Computed values

rev-vdW-DF2//r2SCAN+rVV10 run on NH2/H-terminated AlN(10-10), with one NH2 per surface Al and one H per surface N, reaction N-H* + AlEt3 → N-AlEt2* + C2H6 (first ligand exchange), slab model with a 0.93 nm² lateral cell (remark: r2SCAN+rVV10 missed its lab check on barriers) finished: transition-state energy relative to the adsorbed state = 1.09 eV, ΔE‡ measured from the infinitely separated reactants = -0.30 eV, reverse barrier from the adsorbed products = 2.03 eV
r2SCAN+rVV10 run on chlorinated α-Al2O3(0001), with 5.1 terminal Cl and 5.1 bridging OH per nm², etch step *AlCl + *O + HF(g) + H2O(g) → *AlCl-F + *O-H + H2O(g) (HF splitting its H-F bond over AlCl and O, with H2O as the proton's relay), 1.37 nm² cell (remark: not checked against measurements; a barrierless path may exist; a higher saddle may lie on the way; the saddle covers only a later part of the step) finished: activation energy barrier with the start of the path taken as zero = 0.62 eV, transition-state energy minus the sum of the isolated reactant energies = -1.16 eV, effective activation energy E_a,eff (largest rise from any state to any subsequent state, desorption included) = 1.15 eV
optB88-vdW//r2SCAN+rVV10 run on clean Cu(111) surface, reaction Hf(OiPr)4 → C12H27HfO4* + H* (by C-H scission; Hf(OiPr)4 = tetraisopropoxohafnium), 1.48 nm² of surface per supercell (remark: r2SCAN+rVV10 missed its lab check on barriers) finished: ΔE‡ (from the adsorbed state) = 1.01 eV, transition-state level, with the zero of energy at the separated reactants = -0.69 eV
optB88-vdW//r2SCAN+rVV10 run on dried amorphous SiO2, with strained, exposed Si and 1.4 free OH per nm², reaction PH3 → PH2* + H* (opening one of the surface's Si-O bonds), 1.45 nm² cell (remark: r2SCAN+rVV10 missed its lab check on barriers; one patch of a glass that a learned potential made; the slab has a lower form) finished: ΔE‡ (from the adsorbed state) = 1.03 eV, transition-state level, with the zero of energy at the separated reactants = 0.35 eV
RPBE//r2SCAN+rVV10 run on Si(100)-(2×1), with one H on each dimer atom, reaction Si-H* + Hf(NEt2)4 → Si-Hf(NEt2)3* + HNEt2 (ligand exchange on a hydrogen-ended surface), 1.18 nm² cell (remark: not checked against measurements; a lower path may exist; crowded by its periodic images) finished: transition-state energy relative to the adsorbed state = 0.94 eV, ΔE‡ measured from the infinitely separated reactants = 1.54 eV, reverse barrier from the adsorbed products = -0.26 eV
optB88-vdW//r2SCAN+rVV10 run on β-Si3N4(0001) surface terminated with 6.0 OH nm⁻² and 6.0 NH nm⁻², reaction O-H* + HfCp2Me2 → O-Hf(C5H5)Me2* + CpH (HfCp2Me2 = bis(cyclopentadienyl)dimethylhafnium), 1.50 nm² of surface per supercell (remark: r2SCAN+rVV10 missed its lab check on barriers; the slab has a lower form) finished: ΔE‡ (from the adsorbed state) = 1.59 eV, transition-state level, with the zero of energy at the separated reactants = 0.79 eV
HSE06-D3(BJ)//r2SCAN+rVV10 run on clean Ge(111)-(2×2) adatom reconstruction, reaction PH3(g) → PH2* + H* (dissociative adsorption; PH2 goes to the Ge rest atom and H to the Ge adatom) at an adatom and the nearest rest atom (bare Ge and bare Ge), slab model with a 1.66 nm² lateral cell (remark: r2SCAN+rVV10 missed its lab check on barriers) finished: transition-state energy relative to the adsorbed state = 0.40 eV, ΔE‡ measured from the infinitely separated reactants = -0.02 eV, reverse reaction barrier = 1.10 eV, max(E_j − E_i) over all states i and later states j of the reaction path = 0.40 eV
r2SCAN+rVV10 run on GeS2 glass, reaction Ge-S + HF → Ge-F + H-S of one molecule with one Ge-S bond, one bond selected for low E_TS, r = 2.25 Å, CN(attacked Ge) = 4 S, CN(leaving S) = 2 Ge, θ(Ge–S–Ge) = 104° (remark: barely checked against measurements; a learned potential made the glass; other bonds change too; probably about 0.2 eV too low, to judge by coupled cluster on molecules; the highest of 2 saddles; a higher saddle may lie on the way) finished: ΔE‡ relative to the molecule's lowest minimum beside the bond = 0.18 eV
r2SCAN+rVV10 run on clean TiN(100), reaction [C6H6N]* + Mo(NMe2)4 → NMe2* + [C6H6N]Mo(NMe2)3 (Mo(NMe2)4 = tetrakis(dimethylamido)molybdenum) at a full inhibitor layer of aniline (bound by aniline → C6H6N* + ½ H2; 4.5 per nm²), 1.78 nm² of surface per supercell (remark: not checked against measurements; from a constrained structure, not a true saddle; its electronic state is in doubt) finished: ΔE‡ (from the adsorbed state) = 4.13 eV
HSE06-D3(BJ)//r2SCAN+rVV10 run on chlorinated monoclinic HfO2(-111) bearing 2.3 terminal Cl nm⁻² and 6.9 bridging Cl nm⁻², etch step *HfCl3 + HF(g) → *HfCl3-F + H (on 1 O) (HF splitting its H-F bond), periodic surface cell, 1.31 nm² in area (remark: not checked against measurements; includes the strain of a crowded layer) finished: ΔE‡ relative to the adsorbed state = 1.15 eV, relative energy of the transition state, with the separated reactants as zero = 0.82 eV, E_a,rev = 0.38 eV
RPBE//r2SCAN+rVV10 run on clean Mo(110) surface, reaction C2H5S* → C2H5* + S* at a full inhibitor layer of diethyl sulfide (bound by Et2S → C2H5S* + C2H5*; 2.6 per nm²), 1.54 nm² of surface per supercell (remark: r2SCAN+rVV10 missed its lab check on layers' densities and losses; other bonds change too; the reference surface relaxed to a lower form) finished: energy barrier to reaction = 0.68 eV
r2SCAN+rVV10 run on H-covered GaN(0001), reaction NH2(g) + H* → NH3(g) (abstraction by a radical) at a surface Ga atom, H on three top atoms in four, 1.05 nm² cell (remark: this method missed its lab check on barriers) finished: transition-state energy relative to the adsorbed state = 0.03 eV, ΔE‡ measured from the infinitely separated reactants = -1.75 eV, reverse barrier from the adsorbed products = 1.46 eV, E_a,overall incl. desorption (largest energy increase from any state to a later one) = 1.97 eV